Calculated properties

formula, space group, case, method, remark, result
TlAg3Se2, C2/m, -, DFT (PBE), -, harmonic average of the effective mass of holes over crystal directions 0.297 m₀
Fe3Co, -, "(010) thin film, about 8 Å thick ({110} on the underlying cubic axes), with Mn for the outermost Co", DFT-LDA, -, calculated band gap 0.0 eV
TiTaSi2, R-3m, "Ta_Ti⁰ defect, 28-atom cell", DFT (PBE), -, mean outward NN displacement Δr around the defect 0.027 Å; max. displacement of host atoms 0.029 Å
Al5P4As(100) surface, I-4, 13.1 Å film, PBE+D3(BJ), doubtful: it includes the strain energy of another functional's geometry, surface formation energy 1.7 J m⁻²
BaSrHf2Se12, -, two-dimensional crystal, DFT (PBE), doubtful: the cell and its end members may not have kept one structure, enthalpy of mixing from the two-dimensional end members SrHfSe6 and BaHfSe6 of the same structure type 5.303 meV/atom
CdGeN2, R3m, -, SevenNet-l3i5 (machine-learned potential), without LO-TO splitting, highest Γ-point phonon frequency 746 cm⁻¹
CrB-type CaSi(001) surface, -, 9.7 Å film, r2SCAN meta-GGA, -, electron work function 3.5 eV
BaZrPI(11-20) surface, R3m, 6.1 Å film, DFT (PBE), doubtful: it includes the strain energy of another functional's geometry, surface formation energy 0.4 J m⁻²
LiMg3Ag4, Im-3m, "Va_Mg⁰ defect, 32-atom cell", DFT (PBE), -, density of states N(E) averaged over approximately EF ± 0.4 eV 0.305 states/eV per atom
Mg3NiO4, Pm-3m, -, DFT (PBEsol), not the ground state, density ρ 4.475 g/cm^3; mean NN distance 2.086 Å; unit cell dimension a 4.171 Å; average distance from Mg to its 6 nearest neighbors 2.086 Å; average distance from Ni to its 6 nearest neighbors 2.086 Å
Sn4S4SeTe3, R3m, "Va_S⁰ defect (site 1 of 2), 24-atom cell", DFT (PBEsol), -, mean outward NN displacement Δr around the defect 0.310 Å; max. displacement of host atoms 0.328 Å
TiGeSi, Fdd2, "(110) surface, 10.6 Å film", DFT (PBEsol), -, density of states N(E) averaged over approximately EF ± 0.2 eV 0.503 states/eV per atom